Compound  Case  Theory  Remark  Result
pristine Pt(111)  band of the antisymmetric Mo-Cl stretch of Cl bonded to Mo (one mode per cell) at the reacting site after the step MoO2Cl2 → MoOCl2* + O*, simulation cell of 1.1 nm²  DFT-PBEsol  such values missed their lab check in r2SCAN+rVV10; the product may have lower forms  harmonic frequency 380 cm⁻¹
the gas-phase ligand exchange AlH(CH3)2 + BBr3 → AlH(CH3)Br + BBr2CH3  -  ωB97M-V//ωB97X-D3(BJ)  -  Eckart tunnelling correction κ for the highest-energy TS at 100 °C 1; Eckart tunnelling correction κ for the highest-energy TS at 200 °C 1; Eckart tunnelling correction κ for the highest-energy TS at 300 °C 1; Eckart tunnelling correction κ for the highest-energy TS at 400 °C 1
the reaction CH3N(C)CH2CNCH* → CH3N(C)CH2CNC* + H* on Co(0001)  -  optB88-vdW//rev-vdW-DF2  the same calculation in rev-vdW-DF2 missed its lab check  intrinsic activation energy of the surface step, from the adsorbed reactant 0.29 eV
Fe 3-atom cluster on dimerized Si(100)-(2×1) carrying a single H on every dimer atom  lowest-energy structure found, surface reactions included  r2SCAN+rVV10  this method missed its lab check; an atom lies within the surface; it reacts with the surface, and a lower structure may well be missing  cluster binding energy per atom vs. separated adatoms on the surface (positive = bound) 0.10 eV; energy per atom above the bulk-metal reference 1.58 eV; cohesive energy per atom of the adsorbed cluster, including its bonding to the surface, vs. free atoms (positive = bound) 3.31 eV
baddeleyite-type HfO2  Y–C defect pair (Y_Hf–C_O), charge +2, spin 1/2, on the O site with 3 Hf at a mean 2.08 Å, about C1 symmetry, nucleus: O with 1 C at 1.41 Å and 3 Hf at 2.22 to 2.52 Å, 1.41 Å from the atom with the most spin  hybrid DFT (HSE06)  -  a_iso(¹⁷O) -9.43 MHz; axial component of the ¹⁷O hyperfine tensor, (A∥ − A_iso)/2 -14.3 MHz; nuclear quadrupole coupling constant of ¹⁷O -7.72 MHz; asymmetry of the EFG tensor 0.55; ∫(ρ↑ − ρ↓) dV over the atom's Voronoi cell 0.087 electrons; PAW-sphere s spin population of the atom 0.001 electrons
initially bare Mo(110), then modified (added S: 1.2 per nm²)  recoil ejection of S from the surface, kick along the outward normal to the S atom, which has 4 S-Mo bonds to the surface and is outermost, 0.84 nm² cell at 0 K, one trajectory after a recoil of 6.759 eV  r2SCAN molecular dynamics  -  force pulling the S atom back toward the surface at 8.59 fs 3.69 eV/Å; force pulling the S atom back toward the surface at 18.82 fs 3.81 eV/Å; force pulling the S atom back toward the surface at 32.4 fs 2.40 eV/Å; force pulling the S atom back toward the surface at 47.91 fs 1.24 eV/Å; force pulling the S atom back toward the surface at 72.15 fs 0.65 eV/Å; force pulling the S atom back toward the surface at 101.88 fs 0.25 eV/Å
free-standing ZrO2 slab (parent phase: polar orthorhombic Pca21, orientation: (100), cation layers: 6)  c as the polar axis, adsorbate-free 1×2 supercell of area 51 Å² containing 2 Sc_Zr and 1 V_O, dopants in the first cation layer from the surface  one-shot HSE06 on r2SCAN+rVV10 orbitals and geometries  the same calculation in r2SCAN+rVV10 missed its lab check; the doped film is only metastable; includes a rearrangement of a face with the dopants in the middle  E_seg relative to the middle of the film (negative means favorable) -0.504 eV per Sc
amorphous mixed oxide of indium, gallium and zinc in the atomic proportions 5:1:3  H atom (neighbours Zn at 1.77 Å (which has 3 O), In at 1.84 Å (5 O); nearest O at 2.33 and 2.55 Å) at an O vacancy holding one H (charge -1; as H on metal; the missing O was bonded to 4 In; nearest metals In at 1.7 Å, In at 1.8 Å, In at 2.2 Å, In at 2.4 Å and Zn at 3.2 Å)  DFT (r2SCAN)  such values missed their lab check, which had only other elements; a learned potential made the glass; it may ionize in a larger cell; metals trap two of the electrons, and in HSE06 such forms are almost never as stable as charge +1  ²H C_Q 0.043 MHz; asymmetry η_Q of the quadrupole coupling tensor 0.51
α-cristobalite SiO2(101) with 4.9 single silanols per nm²  band of the bend of CH bonded to two C and Hf (the 3rd highest in wavenumber of 4 such; 6 modes per cell) at the reacting site after the step O-H* + Hf(MeCp)2Me(OMe) → O-Hf(MeCp)2Me* + MeOH, 1.6 nm² cell  rev-vdW-DF2  such values missed their lab check in r2SCAN+rVV10; the product may have lower forms  intensity-weighted band centre (harmonic) 855 cm⁻¹
amorphous In-Zn oxide (In:Zn = 5:1)  O atom (neighbours In at 2.14 Å (which has 5 O), In at 2.18 Å (6 O), In at 2.18 Å (6 O), In at 2.37 Å (6 O); 3.35 Å from the defect) at an O vacancy (charge +2; the missing O was bonded to 2 In and 1 Zn; nearest metals Zn at 2.1 Å, In at 2.5 Å, In at 2.5 Å, Zn at 2.6 Å and In at 3.4 Å)  r2SCAN with half a core hole  such values missed their lab check; a learned potential made the glass  O K-edge absorption onset shift relative to the same atom without the defect -0.10 eV; O K-edge XAS centroid shift vs. the same atom in the defect-free structure -0.21 eV
TiF4* + SiI3* → TiF3* + SiFI3* step on the (0001) surface of Ti5Si3 with mixed Si/Ti termination  -  rev-vdW-DF2  this method missed its lab check; the program warned about an electronic state  activation energy relative to the separately adsorbed reactants 1.87 eV
OH-covered β-Ga2O3(010) (terminal hydroxyl density 5.8 nm⁻², bridging hydroxyl density 5.8 nm⁻²)  surface O atom (bonded to 2 Ga, and to Zr of the adsorbate; 1.6 Å below the adsorbate-free surface's top heavy atom) beside the adsorbed product of the step O-H* + ZrCp(NMe2)3 → O-Zr(C5H5)(NMe2)2* + HNMe2, at a coverage of 0.73/nm²  r2SCAN+rVV10  the product may have lower forms  smallest bond length d(O–Ga) 1.83 angstrom; d_max(O–Ga) 1.96 angstrom; interatomic distance of the O-Zr bond (substrate to adsorbate) 2.21 angstrom